In-Zn-O in the amorphous phase (In:Zn at. ratio 1:2), In atom (bonded to 6 O; 3.78 Å from the defect) at interstitial H (charge -1; as a hydroxyl; nearest metals In at 2.4 Å, Zn at 2.5 Å, Zn at 2.5 Å, In at 2.6 Å and Zn at 3.4 Å) / LAK on r2SCAN geometries (remark: such values missed their lab check, which had only other elements; a learned potential made the glass; it may ionize in a larger cell; metals trap two of the electrons, and in HSE06 such forms are almost never as stable as charge +1) / quadrupole coupling C_Q of ¹¹⁵In 165 MHz
amorphous In-Zn oxide (In:Zn = 1:1), In atom (bonded to 5 O and 1 H; to 5 O without the defect; 2.02 Å from the defect) at interstitial H (charge -1; as H on metal; nearest metals Zn at 1.6 Å, In at 2.0 Å, Zn at 2.4 Å, Zn at 2.7 Å and Zn at 3.1 Å) / HSE06 on r2SCAN geometries (remark: such values missed their lab check, which had only other elements; a learned potential made the glass; usually not the lowest form at this charge; includes a lasting rearrangement of the glass) / quadrupole coupling C_Q of ¹¹⁵In 255 MHz
Si dangling bond (backed by three Si) with added F near the interface of HfO2/SiO2 on Si(001), 0.6 Å deep in Si, interface 1, top SiO2/Si(001) interface / r²SCAN (remark: one site in one model; the site was built around H, so may be tight; a lower structure may be missing; not checked against measurements) / binding energy (positive if bound) relative to interstitial F 6.5 Å into the Si (Fermi level at the VBM of Si) 2.52 eV / binding energy (positive if bound) relative to interstitial F 6.5 Å into the Si (Fermi level at mid-gap of Si) 2.90 eV / binding energy (positive if bound) relative to interstitial F 6.5 Å into the Si (Fermi level at the CBM of Si) 2.81 eV
wolfram (W) (Pm-3n, cubic), A15 phase, under uniaxial tensile stress along [111] / r²SCAN / volume change (at 15% tensile strain) 4.9 % / volume change (at 17.5% tensile strain) 5.4 % / volume change (at 20% tensile strain) 5.9 % / volume change (at 22.5% tensile strain) 6.4 %